First-principles data

Within BEEF-vdW on rev-vdW-DF2 geometries, an ordered monolayer of the carboxylic acid C5H10O2 (R-COOH → RCOO* + ½ H2, R = butyl) on clean Mo(110) single-crystal surface (4.77 molecules/nm², 1 per cell) (remark: this kind of calculation missed its lab check; such changes were mostly too negative; a carboxylate has bent over, and binds through its carbon too) is found to have a Φ_coated − Φ_uncoated of -0.73 eV. An ordered monolayer of the carboxylic acid C11H5F17O2 (R-COOH → RCOO* + ½ H2, R = 1H,1H,2H,2H-perfluorodecyl) on clean Cu(100) single-crystal surface (3.16 molecules/nm², 1 per cell) was studied in rev-vdW-DF2 (remark: this kind of calculation missed its lab check; such changes were mostly too negative), where its Φ_coated − Φ_uncoated equals 0.60 eV. An ordered monolayer of the thiol C8H18S (R-SH → RS* + H*, R = octyl, H* on a surface anion) on adsorbate-free monoclinic WO3(001) surface (3.69 molecules/nm², 2 per cell) was studied in optB88-vdW on rev-vdW-DF2 geometries (remark: this kind of calculation missed its lab check; such changes were mostly too negative; protons moved, so the layer isn't quite the equation's product), where its change in work function after coating, taken as the vacuum-level step with band bending neglected equals -1.85 eV. Within BEEF-vdW on rev-vdW-DF2 geometries, an ordered monolayer of the thiol C11H25NS (R-SH → RS* + ½ H2, R = 11-aminoundecyl) on bare Au(111) (5.49 molecules per nm², 2 per cell) (remark: this kind of calculation missed its lab check; without the metal adatoms that real thiolates bind; such changes were mostly too negative; without the herringbone reconstruction) is found to have a Φ_coated − Φ_uncoated of -0.49 eV. An ordered monolayer of the carboxylic acid C7H6O2 (R-COOH → RCOO* + H*, R = phenyl, H* on a surface anion) on clean α-Al2O3(0001) surface (5.11 molecules/nm², 2 per cell) was studied in optB88-vdW on rev-vdW-DF2 geometries (remark: this kind of calculation missed its lab check; such changes were mostly too negative), where its change in work function after coating, taken as the vacuum-level step with band bending neglected equals -1.73 eV. An ordered monolayer of the aminosilane C6H17NSi (O-H* + R-SiMe2(NMe2) → O-SiMe2R* + HNMe2, R = ethyl) on (0001) face of α-quartz (SiO2) carrying 9.7 geminal silanol groups per square nanometre (3.25 molecules/nm², 2 per cell) was studied in rev-vdW-DF2 (remark: this kind of calculation missed its lab check; such changes were mostly too negative), where its change in work function after coating, taken as the vacuum-level step with band bending neglected equals -1.26 eV. Within rev-vdW-DF2, an ordered monolayer of the carboxylic acid C5H10O2 (R-COOH → RCOO* + ½ H2, R = butyl) on clean Ag(111) single-crystal surface (5.56 molecules/nm², 2 per cell) (remark: this kind of calculation missed its lab check; such changes were mostly too negative) is found to have a Φ_coated − Φ_uncoated of -0.34 eV. Within rev-vdW-DF2, an ordered monolayer of the thiol C12H26S (R-SH → RS* + ½ H2, R = dodecyl) on bare Rh(111) (4.02 molecules per nm², 1 per cell) (remark: this kind of calculation missed its lab check; such changes were mostly too negative) is found to have a Φ_coated − Φ_uncoated of -1.62 eV.